First-principles data

formula  case  theory  remark  result
amorphous In-Zn oxide (In:Zn = 1:5)  O atom (neighbours Zn at 1.96 Å (which has 4 O), Zn at 1.99 Å (4 O), Zn at 2.00 Å (4 O), In at 2.12 Å (5 O)), defect-free, quenched sample 5, 1 eV broadening, energy scale calibrated to ZnO's measured peak  LAK with a full core hole on r2SCAN geometries  such values missed their lab check; a learned potential made the glass  oxygen K-edge XAS onset (0.25 Mb cross-section threshold) 531.70 eV; intensity-weighted mean energy of the O K-edge absorption (528–548 eV) 538.69 eV; O K-edge XANES peak energy (peak 1 of 2) 534.5 eV; E$_{peak}$ (O K-edge XAS, 2nd of 2 peaks) 539.3 eV
unfunctionalized MgO(100)  ordered monolayer of the thiol C6H6S (R-SH → RS* + H*, R = phenyl, H* on a surface anion), 3.25 molecules per nm², 2 per cell  optB88-vdW on rev-vdW-DF2 geometries  this kind of calculation missed its lab check; such changes were mostly too negative; protons moved, so the layer isn't quite the equation's product  vacuum level shift ΔE$_{vac}$ on coating, excluding band bending 0.55 eV